First-principles data

Calculations on a C atom (in C4F6; bonded to F and 2 C, and to Si of the surface) of reacted hexafluorobutadiene (turned into C5H3F6 (with CH3 from the slab, on Si)) on silylated SiO₂ (α-cristobalite, (101) face) with 2.4 –OSi(CH₃)₃ and 2.4 residual OH per nm² (coverage 0.61 per nm²) with r²SCAN ΔSCF on r²SCAN+rVV10 geometries (remark: its lab check passed, but had no case like this; one of several forms of this termination; other products may be lower) yield a core-level C 1s binding energy (from the vacuum level of the adsorbate-free surface, calibrated to one measured line) of 292.02 eV.
Calculations on a C atom (in C6H5CoO; bonded to O and Co, and to 3 Mo of the surface) of the adsorbed product of the step CoCp(CO)2 → Co(C5H5)(CO)* + CO* on bare Mo(110) (coverage 0.89 per nm²) with r²SCAN ΔSCF on r²SCAN+rVV10 geometries (remark: its lab check passed, but had no case like this; the product may have lower forms) yield a core-level C 1s binding energy (from the Fermi level, calibrated to one measured line) of 284.40 eV.
With RPBE ΔSCF on r²SCAN+rVV10 geometries, we obtain for a C atom (bonded to N and 2 C, and to Ru of the surface; C-N 1.38 Å, C-C 1.42 to 1.46 Å, C-surface Ru 2.19 Å) of intact adsorbed benzotriazole on Ru(0001) (clean surface) (coverage 0.99 per nm²) (remark: its lab check passed, but had no case like this) a core-level C 1s binding energy (from the Fermi level, calibrated to one measured line) of 285.34 eV.
With r²SCAN ΔSCF on r²SCAN+rVV10 geometries, we obtain for a C atom (in C5HF6O2, which has no bond to the surface; bonded to 3 F and C; one of 2 alike) of reacted hexafluoroacetylacetone (enol) (split into C5HF6O2 (with no bond to the surface) and H (on N)) on a-Si₃N₄ with 4.3 NH₂ sites and 4.3 NH sites per nm² of surface (coverage 0.86 per nm²) (remark: its lab check passed, but had no case like this; one small patch, and a learned potential made the glass; the surface is metastable, as it has a lower form; other products may be lower) a core-level C 1s binding energy (from the vacuum level of the adsorbate-free surface, calibrated to one measured line) of 296.09 eV.
With HSE06 ΔSCF on r²SCAN+rVV10 geometries, we obtain for a C atom (bonded to H, 2 C and Hf; one of 5 alike) of intact adsorbed HfCp(NMe2)3 on hydroxyl-covered monoclinic HfO₂(-111) with OH densities of 2.3 nm⁻² (terminal) and 2.3 nm⁻² (bridging) (coverage 0.76 per nm²) (remark: its lab check passed, but had no case like this) a core-level C 1s binding energy (from the vacuum level of the adsorbate-free surface, calibrated to one measured line) of 290.07 eV.
Calculations on a C atom (bonded to 3 H and C; one of 3 alike) of intact adsorbed GaEt3 on bare Pnma-NiSi(010) (shortest cell edge along b) (coverage 0.89 per nm²) with r²SCAN ΔSCF on r²SCAN+rVV10 geometries (remark: its lab check passed, but had no case like this; the thin slab distorts; the surface is metastable, as it has a lower form; partly dissociated, with a bond stretched by over 18%; at best metastable, as a reacted form is lower) yield a core-level C 1s binding energy (from the Fermi level, calibrated to one measured line) of 284.12 eV.
Calculations on a C atom (bonded to H and 2 C) of intact adsorbed hexafluoroacetylacetone (enol) on bare α-Al₂O₃ (0001) substrate (coverage 0.73 per nm²) with PBEsol ΔSCF on r²SCAN+rVV10 geometries (remark: its lab check passed, but had no case like this; at best metastable, as a reacted form is lower; a bond of the surface opens) yield a core-level C 1s binding energy (from the vacuum level of the adsorbate-free surface, calibrated to one measured line) of 290.13 eV.
With r²SCAN ΔSCF on r²SCAN+rVV10 geometries, we obtain for a C atom (in C5MoO5; bonded to O and Mo; one of 5 alike) of reacted Mo(CO)6 (split into C5MoO5 (on Si) and CO (on Si)) on Si(100)-p(2×2) (clean, buckled dimers) (coverage 0.85 per nm²) (remark: its lab check passed, but had no case like this; other products may be lower; less sure, as electrons probably drifted into a level that the hole pulls down) a core-level C 1s binding energy (from the vacuum level of the adsorbate-free surface, calibrated to one measured line) of 291.82 eV.
With HSE06 ΔSCF on r²SCAN+rVV10 geometries, we obtain for a C atom (in C3H9Si; bonded to 3 H and Si; one of 3 alike) of the adsorbed product of the step O-H* + SiMe3(NMe2) → O-SiMe3* + HNMe2 on (OH + H)/AlN(10-10) (one Al-OH bond per top Al, one N-H bond per top N) (coverage 1.08 per nm²) (remark: its lab check passed, but had no case like this; the surface is metastable, as it has a lower form; the product may have lower forms) a core-level C 1s binding energy (from the vacuum level of the adsorbate-free surface, calibrated to one measured line) of 288.83 eV.